Q: What does r2SCAN ΔSCF on r2SCAN+rVV10 geometries give for a surface Co atom (bonded to 4 Si, and to N of the adsorbate; 0.7 Å above the adsorbate-free surface's top heavy atom) beside reacted N2O (split into N2 (on Co) and O (on Si)) on bare CoSi2(111), ending in a Si-Co-Si trilayer (coverage 0.91 per nm²) (remark: its lab check passed, but had no case like this; other products may be lower)?
A: The Co 2p3/2 CLS relative to the substrate component is -0.34 eV, the initial-state Co 2p3/2 chemical shift referenced to the substrate signal is -0.02 eV and the final-state term of ΔE_B(Co 2p3/2) relative to the substrate peak is -0.32 eV.